Simulation summary

formula & space group & system & theory & remark & result \\
\hline
amorphous SiO$_{2}$ with 4.1 OH/nm² & - & band of the rock of CH3 bonded to C (mixed with the rock of CH3 bonded to N; the lower in wavenumber of 2 such; one mode per cell) at the reacting site after the step O-H* + (O)2Hf(NEtMe)2* → (O)3Hf(NEtMe)* + HNEtMe (earlier: Hf(NEtMe)4 binds at O-H and loses NEtMe as HNEtMe, then the grafted group loses NEtMe as HNEtMe to another O-H), cell area 1.5 nm² & r²SCAN+rVV10 & one small patch, and a learned potential made the glass; the product may have lower forms & share of the named motion in the band 34 % \\
fluorinated β-Ga2O3(010), with 11.6 F per nm² & - & ligand transfer F* + B(CH3)3 → CH3* + BF(CH3)2, which hands CH3 to a top Ga atom (originally bonded to 3 F and 2 O), 1.37 nm² cell & RPBE//r²SCAN+rVV10 & r2SCAN+rVV10 missed its lab check on barriers; the surface is metastable, as it has a lower form & activation barrier (from the adsorbed state) 0.43 eV; transition-state energy (relative to the separated reactants) 1.06 eV; reverse barrier (from the adsorbed products) 1.51 eV; overall barrier (largest rise from any state to a later one, desorption included) 1.06 eV \\
Ti solute atom at a CSL interface of Cu(111) and W(110) & - & areal solute density 1/1.11 nm⁻², commensurate 10:8 surface cells, θ = 5.3°, ε(W) = -0.3%, -2.3% & RPBE & the same calculation in r2SCAN missed its lab check; an idealized interface, with no sites tried inside the W; the conductor would break within itself first & Rice-Wang change in the work of separation per solute atom (negative if embrittling) (solute on the W fracture surface) 0.43 eV \\
Ge vacancy near the SiO$_{2}$/Ge(001) interface & - & 3.4 Å deep on the Ge side of interface 1, 4 Ge bonds at the site & TASK & one site in one model; not converged with the cell's size; the same calculation in HSE06 missed its lab check & effective correlation energy U (charge -2) 0.62 eV; effective correlation energy U (charge -3) 0.33 eV \\
amorphous indium-zinc oxide (1:3 In:Zn) & - & Zn atom (bonded to 4 O at 1.90 to 2.13 Å), undefected host, quenched structure no. 5 & r2SCAN & such values missed their lab check; a learned potential made the glass & quadrupole coupling C_Q of ⁶⁷Zn 25.8 MHz; field-gradient asymmetry η 0.35 \\
HfSiO4 & I41/amd & Ti on Hf's site next to a vacancy of Si, charge -3, spin 1/2, about Cs symmetry, nucleus: Hf with 8 O at 1.97 to 2.40 Å, 2.12 Å from the atom with the most spin & PBEsol on HSE06 geometries & - & net spin on the atom (in its Voronoi cell) -0.006 electrons \\
an intermediate of the gas-phase ligand exchange Ti(CH3)Cl3 + AlH(CH3)2 → TiHCl3 + Al(CH3)3 & - & singlet, with both the old and the new bonds & r²SCAN-D4//ωB97X-D3(BJ) & not checked against measurements & enthalpy at 298 K relative to the separated reactants -56.7 kJ/mol \\
Si vacancy with added H near the interface of SiO2 on Si(001) (model 2) & - & depth in Si = 2.7 Å, relative to interface 1 & HSE06 & one site in one model & net spin moment (charge state -1) 0.00 μB; length of the H atom's shortest bond, to Si (charge state -1) 1.505 Å; intrinsic atomic orbital (IAO) charge of the H atom (charge state -1) -0.08 e \\